Computed values

## Dy3Cu4Ge4 (Immm)
r2SCAN results
average Bader charge of Dy: 1.56 e
average Bader charge of Cu: -0.23 e
average Bader charge of Ge: -0.94 e

## LaRhPdAl2 (P4/nmm)
r2SCAN results
average Bader charge of La: 1.57 e
average Bader charge of Rh: -1.93 e
average Bader charge of Pd: -2.60 e
average Bader charge of Al: 1.48 e

## Sc8Ag2Zn (C2/m)
r2SCAN results
average Bader charge of Sc: 1.17 e
average Bader charge of Ag: -3.09 e
average Bader charge of Zn: -3.20 e

## triclinic C7H4AsF7N4S3 (P-1)
r²SCAN+rVV10 results
average Bader charge of C: 0.26 e
average Bader charge of H: 0.09 e
average Bader charge of As: 3.26 e
average Bader charge of N: -1.52 e
average Bader charge of S: 1.86 e
average Bader charge of F: -0.70 e

## NaIn2NpBr6 (R3)
r²SCAN+U results
average Bader charge of Na: 0.88 e
average Bader charge of In: 0.75 e
average Bader charge of Np: 1.99 e
average Bader charge of Br: -0.73 e

## monoclinic TlPu(CO3)2 (C2/c)
r²SCAN+U results
average Bader charge of Tl: 0.85 e
average Bader charge of Pu: 2.28 e
average Bader charge of C: 2.36 e
average Bader charge of O: -1.31 e

## Fr2NaInSb2 (Ibam)
r²SCAN+rVV10 results
average Bader charge of Fr: 0.68 e
average Bader charge of Na: 0.80 e
average Bader charge of In: 0.41 e
average Bader charge of Sb: -1.29 e

## tetragonal BaMg2Al2 (I4/mmm)
r2SCAN results
average Bader charge of Ba: 1.17 e
average Bader charge of Mg: 1.27 e
average Bader charge of Al: -1.85 e

## rhombohedral Rb4IO6 (R-3c)
r2SCAN results
average Bader charge of Rb: 0.86 e
average Bader charge of I: 3.59 e
average Bader charge of O: -1.17 e

## triclinic Na2Ni2USe4 (P-1)
r2SCAN results
average Bader charge of Na: 0.87 e
average Bader charge of Ni: 0.31 e
average Bader charge of U: 1.87 e
average Bader charge of Se: -1.05 e

## orthorhombic RbVSe2 (Fddd)
r²SCAN+rVV10 results
average Bader charge of Rb: 0.82 e
average Bader charge of V: 1.27 e
average Bader charge of Se: -1.05 e

## tetragonal Pt5Cu4Al (P4/mmm)
r2SCAN results
average Bader charge of Pt: -0.76 e
average Bader charge of Cu: 0.39 e
average Bader charge of Al: 2.25 e

## orthorhombic Sc5Zr3 (Pmn21)
r2SCAN results
average Bader charge of Sc: 0.90 e
average Bader charge of Zr: -1.44 e

## monoclinic K3Ce2ThSe6 (C2/m)
r²SCAN+rVV10 results
average Bader charge of K: 0.79 e
average Bader charge of Ce: 1.73 e
average Bader charge of Th: 2.18 e
average Bader charge of Se: -1.34 e

## triclinic Ti5Ta2Nb2 (P-1)
r2SCAN results
average Bader charge of Ti: 0.60 e
average Bader charge of Ta: -0.88 e
average Bader charge of Nb: -0.63 e

## monoclinic Ca4DyO(BO3)3 (Cm)
r2SCAN results
average Bader charge of Ca: 1.61 e
average Bader charge of Dy: 2.23 e
average Bader charge of B: 2.40 e
average Bader charge of O: -1.59 e

## orthorhombic Rb2AgSrCl5 (Cmc21)
r²SCAN+rVV10 results
average Bader charge of Rb: 0.86 e
average Bader charge of Ag: 0.55 e
average Bader charge of Sr: 1.62 e
average Bader charge of Cl: -0.78 e

## ZnCr2O(PO4)2 (Pnma)
r²SCAN+U results
average Bader charge of Zn: 1.47 e
average Bader charge of Cr: 1.94 e
average Bader charge of P: 3.88 e
average Bader charge of O: -1.46 e

## hexagonal La6PdSb2 (P-62m)
r²SCAN+rVV10 results
average Bader charge of La: 0.92 e
average Bader charge of Pd: -1.93 e
average Bader charge of Sb: -1.80 e

## cubic V3Zn3C (Fd-3m)
r2SCAN results
average Bader charge of V: 1.05 e
average Bader charge of Zn: -0.40 e
average Bader charge of C: -1.96 e

## triclinic C12H11BrO4 (P-1)
r²SCAN+rVV10 results
average Bader charge of C: 0.32 e
average Bader charge of H: 0.09 e
average Bader charge of O: -1.16 e
average Bader charge of Br: -0.21 e

## tetragonal AgZn2GaSe4 (I-42m)
r2SCAN results
average Bader charge of Ag: 0.31 e
average Bader charge of Zn: 0.84 e
average Bader charge of Ga: 1.10 e
average Bader charge of Se: -0.77 e

## L12 Ni3Sn (Pm-3m)
r2SCAN results
average Bader charge of Ni: -0.19 e
average Bader charge of Sn: 0.58 e

## rhombohedral BaZr(BO3)2 (R-3c)
r2SCAN results
average Bader charge of Ba: 1.69 e
average Bader charge of Zr: 2.76 e
average Bader charge of B: 2.42 e
average Bader charge of O: -1.55 e